Computed values

| crystal | space group | system | method | remark | Ta 4f core-level shift with respect to Ta_Hf in the +1 charge state [eV] | initial-state Ta 4f binding-energy shift with respect to the Ta_Hf defect with charge +1 [eV] | core-hole screening contribution to the Ta 4f binding-energy shift with respect to substitutional Ta_Hf with charge +1 [eV] |
|---|---|---|---|---|---|---|---|
| ordered Hf₀.₅Zr₀.₅O₂ | Pc | complex of a tantalum atom occupying a hafnium lattice site and a vacancy on the hafnium sublattice, polar orthorhombic phase, Hf and Zr in alternate (001) planes, charge -3, atom: Ta with 7 O at 1.97 to 2.19 Å, part of the defect | r2SCAN ΔSCF | such values missed their lab check, which had only other elements; the frozen core may make Ta's shifts 10 to 20% too large | -0.81 | -0.81 | 0.00 |